Calculated properties

r2SCAN shifted to the HSE06 gap run on AgBaF₅ in C2/c finished: refractive index at 15° from [001] at a wavelength of 589 nm = 1.54, real part of the refractive index for E ∥ b at 589 nm = 1.96, refractive index for 589 nm light polarised at an angle of 38° to the a-axis = 2.03
r2SCAN+rVV10 shifted to the HSE06 gap run on SiAs₂ (silicon diarsenide) in C2/m finished: refractive index for 589 nm light polarised at an angle of 41° to the a-axis = 3.51, refractive index at 20° from [001] at a wavelength of 589 nm = 3.73, real part of the refractive index for E ∥ b at 589 nm = 3.86
r2SCAN shifted to the HSE06 gap + spin-orbit coupling run on LaPbTlBr₆ in P3̄1c finished: refractive index perpendicular to the c axis at 589 nm = 2.07, n (E ∥ c, λ = 589 nm) = 2.01
r2SCAN shifted to the HSE06 gap run on Rb3ScSi2O7 in P63/mmc finished: refractive index perpendicular to the c axis at 589 nm = 1.71, n (E ∥ c, λ = 589 nm) = 1.70
r2SCAN shifted to the HSE06 gap run on RaMnH9 in P63/mmc finished: refractive index perpendicular to the c axis at 589 nm = 1.95, n (E ∥ c, λ = 589 nm) = 2.00
r2SCAN+rVV10 shifted to the HSE06 gap run on CeBaK₂Br₈ in Pmmm finished: refractive index at 589 nm for light polarized along a = 2.44, real part of the refractive index for E ∥ b at 589 nm = 1.97, n (E ∥ c, λ = 589 nm) = 2.61
r2SCAN+rVV10 shifted to the HSE06 gap run on Bi₂TeSeCl₂ in P3m1 finished: refractive index perpendicular to the c axis at 589 nm = 3.44, n (E ∥ c, λ = 589 nm) = 2.97
r2SCAN shifted to the HSE06 gap run on SrZnTi2O6 in C2/c finished: refractive index at 25° from [001] at a wavelength of 589 nm = 1.90, real part of the refractive index for E ∥ b at 589 nm = 1.96, refractive index for 589 nm light polarised at an angle of 50° to the a-axis = 1.97
r2SCAN shifted to the HSE06 gap run on CaHfO₃ (calcium hafnium oxide) in Imma finished: refractive index at 589 nm for light polarized along a = 1.98, real part of the refractive index for E ∥ b at 589 nm = 1.99, n (E ∥ c, λ = 589 nm) = 2.00
r2SCAN+U shifted to the HSE06 gap run on NiCdHgF₆ in P3̄1c finished: refractive index perpendicular to the c axis at 589 nm = 1.67, n (E ∥ c, λ = 589 nm) = 1.62
r2SCAN+rVV10 shifted to the HSE06 gap run on Hg₃As₂Br₂ in P1̄ finished: refractive index at 43° from [001] at a wavelength of 589 nm = 3.03, refractive index for 589 nm light polarised at an angle of 61° to the a-axis = 3.56, refractive index at 589 nm in a direction 34° from the b axis = 3.76
r2SCAN shifted to the HSE06 gap run on Ru₂AsP₃ in Pm finished: real part of the refractive index for E ∥ b at 589 nm = 4.49, refractive index for 589 nm light polarised at an angle of 38° to the a-axis = 5.10, refractive index at 37° from [001] at a wavelength of 589 nm = 5.24
r2SCAN shifted to the HSE06 gap run on NpNa₂O₂Cl₄ in C2/m finished: 589 nm index of refraction with vibration direction nearly normal to (001) = 1.70, refractive index for 589 nm light polarised at an angle of 6° to the a-axis = 1.73, real part of the refractive index for E ∥ b at 589 nm = 1.75
r2SCAN shifted to the HSE06 gap run on Na2AsH in I4mm finished: refractive index perpendicular to the c axis at 589 nm = 2.56, n (E ∥ c, λ = 589 nm) = 2.14
r2SCAN+rVV10 shifted to the HSE06 gap run on Y₂O₂IBr in P4mm finished: refractive index perpendicular to the c axis at 589 nm = 2.15, n (E ∥ c, λ = 589 nm) = 2.03
r2SCAN shifted to the HSE06 gap run on K3YIn2O6 in C2/m finished: refractive index at 589 nm normal to the ab plane = 1.83, refractive index at 589 nm for light polarized along a = 1.91, real part of the refractive index for E ∥ b at 589 nm = 1.91